Calculated properties

Within r²SCAN, the (021) surface of Hf4O in Cmce is found to have a work function φ of 3.3 eV. Within HSE, tavorite vanadium fluorophosphate (remark: without scattering by spins) is found to have a κ_L along a at 300 K (HSE06, BTE) of 12.53 W/m·K, a b-axis lattice thermal conductivity at 300 K (HSE06, phonon BTE) of 5.25 W/m·K, a HSE06 κ_ph(300 K) along the crystallographic c axis from the Peierls–Boltzmann equation of 10.84 W/m·K, a HSE06-BTE average κ_lat at 300 K with no isotope scattering of 9.16 W/m·K and a highest principal lattice thermal conductivity at 300 K from the Peierls–Boltzmann equation with the HSE06 hybrid functional of 12.68 W/m·K. Within r²SCAN, Mg3Ag6Zn in No. 99 is found to have a calculated density of 7.53 g cm⁻³, an energy above the lowest-energy combination of other phases of 22 meV atom⁻¹, a cohesive energy of 2.51 eV/atom and a density of states at the Fermi energy of 0.27 per eV per atom. Within r²SCAN, the (321) surface of Hf in Im-3m (remark: perhaps lowered by a distortion) is found to have an E_surf of 1.6 J m-2. Within r²SCAN, Fe2MnSi in Fm-3m is found to have a solar absorptance of a flat surface of 46 %, a daylight transmittance at a film thickness of 10 nm of 20 %, a plasmonic figure of merit −ε′/ε″ at 633 nm of 0.00, a power reflection coefficient at 633 nm of 49 %, a ⟨ε_2^inter⟩ (λ = 800–2500 nm) of 29.5 and an average 700–1350 nm optical absorption per particle volume for a small spherical nanoparticle in water of 4.7 μm² per μm³. Zr4AlSnC2 in No. 187 was studied in r²SCAN, where its calculated density equals 6.26 g cm⁻³, its energy above the lowest-energy combination of other phases equals 33 meV atom⁻¹, its cohesive energy equals 6.42 eV/atom and its density of states at the Fermi energy equals 0.31 per eV per atom. Within anisotropic Eliashberg theory in PBEsol, Y6C3Te2 in No. 12 is found to have a T_c obtained by solving the anisotropic Eliashberg equations of 0.0 K. Th3AsN3 in No. 148 was studied in r²SCAN, where its mean atomic volume equals 22 Å³ per atom. Within HSE, In2SbAs in No. 122 (temperature: 300) is found to have a HSE06 κ_ph(300 K) along the crystallographic c axis from the Peierls–Boltzmann equation of 13.32 W/m·K. GeSi7 in No. 215 was studied in r²SCAN, where its calculated density equals 2.73 g cm⁻³ and its energy above the lowest-energy combination of other phases equals 3 meV atom⁻¹. Within DD-r2SCANH with spin-orbit coupling, bismuth tantalate (BiTaO4) in No. 141 is found to have a calculated electronic band gap of 4.3 eV. In the lab, BiTaO4 (phase not stated) shows a band gap of 2.7 eV. Within r2SCAN, with independent particles, Sc5HfC4 in No. 12 is found to have a thin-film extinction coefficient (k) at λ = 365 nm of 1.69 and a 365 nm refractive index (RI) of the film of 2.36. Within G0W0@r2SCAN, barium tetrafluoroborate (Ba(BF4)2) in No. 12 (start: r²SCAN) is found to have a minimum direct G0W0 band gap (r2SCAN starting point) of 13.54 eV and an E_g,dir − E_g (G0W0 on r2SCAN) of 0.01 eV. Within r²SCAN, the (160) surface of ZnGa3ON3 in No. 31 is found to have an E_surf of 1.8 J m-2. Mn3SnH in Pm-3m was studied in r²SCAN, where its bulk elastic modulus equals 87 GPa. Pr4SnBi2 in I-42d was studied in r2SCAN+rVV10 (remark: 4f moments left out; the magnetic order is undecided), where its net magnetization equals 0.2 μ_B/atom.